ordered W0.75Mo0.25Si2 (#10), As_Si (site 1 of 4), with 12.5% arsenic by PBEsol → density of states within about 0.4 eV of the Fermi energy 0.212 states/eV per atom
ordered SnAs0.75P0.25 (#221), Al_Sn (next to 6 As), 1/16 substitution by r²SCAN+D3(BJ)-ATM → density of states within about 0.4 eV of the Fermi energy 0.312 states/eV per atom